Simulation summary

| Formula | Space group | System | Functional | Remark | Result |
|---|---|---|---|---|---|
| NiAs-type PdTe | - | uniaxial strain ∥ [11̄00]: -1.2% | PET-OMat-S (machine-learned potential) | - | strain energy 0.541 meV/atom; uniaxial stress (tension positive) -0.646 GPa |
| V₂TiCN₂ | P3m1 | - | r²SCAN+rVV10 | doubtful: the cells may be in different spin or electronic states, so their differences needn't come from the stated change | electronic density of states near the Fermi level (within about 0.2 eV) 0.464 states/eV per atom |
| PdTiTe₄ | P3̄m1 | - | PBEsol | - | c44 23.29 GPa; ρ × λ (directional average) 30.13 10⁻¹⁶ Ω m²; in-plane ρλ product 23.90 10⁻¹⁶ Ω m²; out-of-plane (c-axis) ρλ product 63.02 10⁻¹⁶ Ω m²; Poisson's ratio (Hill) 0.277; longitudinal sound speed in the polycrystalline material 3.311 km s⁻¹ |
| RhPdO2 | R-3m | -2% uniaxial strain along [11-20] | PBEsol | - | electronic density of states near the Fermi level (within about 0.2 eV) 0.165 states/eV per atom; Fermi velocity averaged over the Fermi surface 5.321 10⁵ m/s; strain energy 1.952 meV/atom; uniaxial stress (tension positive) -2.795 GPa |
| TlLiO₂ | P3m1 | - | mTASK | - | electron effective mass m* 0.44 m0 |
| PtTiS₂Se₂ | P3m1 | uniaxial strain ∥ [11̄00]: -2% | r²SCAN+D3(BJ) | - | minimum optical phonon frequency ω_min at the Γ point (imaginary modes negative) 29.18 1/cm |
| PtLa₂CaSr | P4/mmm | - | r²SCAN | - | volume per atom 39.3 A^3/atom |
| Au₂LaSrP₂ | P3̄m1 | - | vdW-DF-cx | - | formation energy from the elements -0.99 eV/atom |